First-principles data

learned potential, on a structure that it relaxed and DFT didn't run on Ti6VGa5 (space group P2/m), (20-1) surface plane finished: adsorption energy of F by a learned potential, on a structure that it relaxed and DFT didn't = -2.58 eV
learned potential, on a structure that it relaxed and DFT didn't run on YFe2Si2 (space group I4/mmm), (001) surface plane, slab: large finished: adsorption energy of F by a learned potential, on a structure that it relaxed and DFT didn't = -2.107 eV
learned potential, on a structure that it relaxed and DFT didn't run on ScTaC (space group P-3m1), (0001) surface plane finished: adsorption energy of F by a learned potential, on a structure that it relaxed and DFT didn't = -3.28 eV
learned potential, on a structure that it relaxed and DFT didn't run on Zr10C9 (space group C2/c), (42-3) surface plane, slab: large finished: adsorption energy of F by a learned potential, on a structure that it relaxed and DFT didn't = -2.574 eV